Computed values

As measured, MoN (phase not stated) has a work function of 5.33 eV (capacitor top electrode material). Calculations on the (10-10) surface of MoN (P63/mmc) (5.0 Å film) with PBE yield an E$_{vac}$ − E$_{F}$ of 4.43 eV.
As measured, Ni (Fm-3m) has a mean surface energy of 2.28 J/m² (solid-vapor surface). With PET-OMat-S (machine-learned potential), we obtain for the (0001) facet of hexagonal close-packed Ni (8.2 Å film) a surface energy per unit area of 1.96 J m⁻².
Calculations on rhombohedral AlZnScO$_{4}$ (R3m) with MACE-MPA-0 (machine-learned potential) yield a frequency of the lowest Γ-point optical mode (negative values denote imaginary frequencies) of 104.4 cm^-1.
Calculations on monoclinic BaPCl (Cc) with PBE yield a harmonic average of the effective mass of holes over crystal directions of 1.104 m_e.
With PBE+D3(BJ), we obtain for a neutral vacancy on the magnesium sublattice in perovskite MgKF$_{3}$ (Pm$\bar{3}$m) (40-atom cell, from the pure elements) (remark: doubtful: it includes the strain energy of another functional's geometry) a defect formation enthalpy ΔH$_{f}$ of 12.94 eV.
Calculations on TaW2CN2 (Amm2) with MACE-MPA-0 (machine-learned potential) yield an E$_{form}$ of -0.41 eV per atom.
Calculations on neutral antisite germanium on the carbon sublattice (site 1 of 3) in orthorhombic Si$_{6}$C$_{5}$Ge (Pmm2) (48-atom cell, from the pure elements) with PBEsol yield a defect formation enthalpy ΔH$_{f}$ of 3.54 eV.
With PBE, we obtain for a neutral vacancy on the oxygen sublattice (next to 1 Sc, 1 Ta and 1 Y) in monoclinic Ta$_{2}$ScYO$_{8}$ (P2) (24-atom cell, from the pure elements) a defect formation enthalpy ΔH$_{f}$ of 6.73 eV.